DFT results

We ran r2SCAN+rVV10 on the etch step (*Ge)3GeH + NH3(g) → (*Ge)2GeH(NH2) + *GeH (NH3 breaking the Ge-Ge back bond) on H-covered Ge(111) with one adatom bound to each topmost Ge (1.25 nm² cell) and found that its equilibrium length of the product's new Ge-N bond is 1.85 Å and its equilibrium length of the product's new Ge-H bond is 1.54 Å.